Simulation summary

Calculations on AlGa3TiO8 in Cm (15 GPa) with r2SCAN+D3(BJ) yield a cell volume per atom of 10 Å³/atom.

With HSE06, we obtain for SrZn2Al2 in I4/mmm (at the lattice parameters of LaZn2Al2) a near-Fermi-level density of states (DOS, window half-width ≈ 0.2 eV) of 0.293 states/eV per atom.